Sc2TeS (P6_3/mmc, #194), (11-20) face, slab thickness = 3.8 Å by DFT (r2SCAN) → surface energy γ 0.68 J m-2
PdSnSe2 (R-3m, #166), (11-20) face, slab thickness = 5.9 Å by hybrid DFT (HSE06) (remark: doubtful: it includes the strain energy of another functional's geometry) → surface energy γ 0.31 J m-2
CrRh3 (P-6m2, #187), (11-20) face, slab thickness = 8.0 Å by r2SCAN+rVV10 (remark: doubtful: it includes the strain energy of another functional's geometry) → surface energy γ 3.18 J m-2
HfIr8 (I4/mmm, #139), (110) face, slab thickness = 11.6 Å by hybrid DFT (HSE06) (remark: doubtful: it includes the strain energy of another functional's geometry) → surface energy γ 3.13 J m-2